Compound & Space group & Case & Functional & Energy relative to the P3 order with 25% unlike pairs [meV/atom] \\
\hline
TiSnSi₂O₈ & No. 143 & P3 chemical order, 50% hetero-pairs & MACE-MPA-0 (machine-learned potential) & -12.05 \\